According to r²SCAN, for the best-conducting or the mean polarisation, COs2SiY (Cmcm) has a lowest plasmon energy for the most conductive or the average polarisation of 19.56 eV.